Computed values

Sr2GeNAs (0 1 0) in P21/m, 3.9 Å film; HSE06; calculated band gap 1.41 eV